DFT results

formula  case  functional  remark  barrier to domain-wall propagation by one step, whole wall moving together [mJ/m²]
180° wall between polar domains on the (21-30) plane of wurtzite BN  IDB*-type boundary kinked every 2½ cells, advancing by displacement of its kinks, biaxially strained by +4% in the plane normal to the polar axis  PBEsol  not checked against measurements; the path didn't fully converge  578.1